Simulation summary

bare Ru(0001) slab, surface Ru atom (bonded to 9 Ru, and to Al of the adsorbate; level with the adsorbate-free surface's top heavy atom; one of 3 alike) beside reacted AlMe3 (split into CH3Al (on Ru) and 2 × CH3 (on Ru)), adsorption density 0.99 nm⁻² by r2SCAN+rVV10 (remark: other products may be lower) → shortest bond length Ru-Ru 2.59 Å, longest bond length Ru-Ru 2.75 Å, bond length Ru-Al (to the adsorbate) 2.51 Å
amorphous InGaZnO4 (cooled at 270 K/ps), O atom (bonded to 2 Ga; 2.50 Å from the defect) at interstitial H (charge -1; as H on metal; nearest metals In at 1.8 Å, In at 2.8 Å, Zn at 3.1 Å, Ga at 3.1 Å and Zn at 3.3 Å) by r2SCAN (remark: not checked against measurements; a learned potential made the glass; usually not the lowest form at this charge; without the cell's charged background, about 0.2 eV higher per unit of positive charge; with the core hole its sign may differ) → initial-state O 1s binding-energy shift (relative to its element's mean in the defect-free film) -0.44 eV, initial-state O 1s binding-energy shift (relative to the same atom without the defect) -0.16 eV
amorphous SiO2 with 4.1 OH per nm², reaction O-H* + HfCp(NMe2)3 → O-Hf(C5H5)(NMe2)2* + HNMe2 (HfCp(NMe2)3 = (cyclopentadienyl)tris(dimethylamido)hafnium) at a full inhibitor layer of pivalic acid (bound by tBuCOOH + OH* → C5H9O2* + H2O; 2.8 per nm²), less one molecule per cell,, 1.45 nm² cell by ωB97M-V//r2SCAN+rVV10 (remark: not checked against measurements; one patch of a glass that a learned potential made; the separated products may be too high; the slab has a lower form) → reaction energy (from the separated reactants to the separated products) -0.96 eV
baddeleyite-type HfO₂, substitutional C on the O site, at the O site with 3 Hf neighbors (average distance 2.08 Å), spin moment 0 μB in the +2 charge state and 1 μB in the +1 charge state, with the +2 charge state in a metastable structure by r2SCAN (remark: one charge is never the lowest (negative U); the spin is unsure; a lower electronic state was found; such barriers missed their lab check, and real ones can be far lower) → classical capture barrier from the configuration-coordinate curves (electron capture at charge +2) 0.58 eV, Marcus capture barrier (electron capture at charge +2) 0.48 eV
Al(N(CH₃)₂)Cl₂ on the Al/Rh-terminated RhAl(110) surface by rev-vdW-DF2 → longest Al-Cl bond length within the adsorbate 2.29 Å
Si, N substitutional next to a B substitutional, charge 0, C3v symmetry, atom: the defect's B, with 3 Si as neighbours by r2SCAN → on-site force constant (stiffest axis, with all other atoms held) 16.1 eV/Å², on-site force constant (middle axis, with all other atoms held) 16.0 eV/Å², on-site force constant (softest axis, with all other atoms held) 5.48 eV/Å²